Simulation summary

- iron vanadate (FeVO4) (Cmcm): PBE+U magnetic moment per atom 0.00 μB per atom
- NbRu2Co (P4/mmm): WC DOS near EF (about ±0.2 eV) 1.078 states/eV per atom, average band velocity magnitude at EF 4.071 10⁵ m/s
- Ru2IrNi (P3m1): GGA-PBE volume per atom 13.4 Å^3/atom
- CuZr (Pm-3m), (111) plane strained biaxially by +3%: PET-OMat-S (machine-learned potential) strain energy 16.60 meV/atom, mean in-plane normal stress in the tension-positive convention 5.037 GPa